DFT results

Formula & Case & Method & Remark & Result \\
\hline
Co substituting for Al at the coincidence interface of Al-terminated θ-CuAl2(001) with N-terminated WC-type TaN(0001) & substituting for Al 2.9 Å from the interface plane, one solute atom per 1.08 nm², matched at 3:15 surface cells, rotated by 15°, TaN strained by 0.1% and -3.7% & r²SCAN & not checked against measurements; an idealized interface, with no sites tried inside the TaN & segregation energy from a substitutional site in bulk CuAl2 (negative if bound) -1.09 eV \\
Mo substituting for Al at the Σ5 (310)[001] symmetric tilt grain boundary in θ-CuAl2 & one solute atom per 0.91 nm² & RPBE & not checked against measurements & segregation energy from a substitutional site in bulk CuAl2 (negative if bound) (most stable site) -0.50 eV \\
substitutional Ag (for Cu) at the Al-terminated θ-CuAl$_2$ (001) ‖ TiN (001) coincidence-site interface & solute substitution for Cu at a distance of 2.2 Å from the interface plane, one solute per 0.72 nm², 1:4 surface-cell coincidence, 0° rotation, strain on TiN 0.3% and 0.3% & r²SCAN & not checked against measurements; an idealized interface, with no sites tried inside the TiN & segregation energy from a substitutional site in bulk CuAl2 (negative if bound) -0.25 eV \\
Sn substituting for Al at the coincidence interface of Al-terminated θ-CuAl2(001) with two sheets of graphene & a single solute atom per 1.08 nm², 3:20 in-plane cell ratio, misoriented by 15°, graphene strained 3.5%/-0.4% & rev-vdW-DF2 & not checked against measurements; an idealized interface, with no sites tried inside the graphene & segregation energy from a substitutional site in bulk CuAl2 (negative if bound) (most stable site) -0.61 eV \\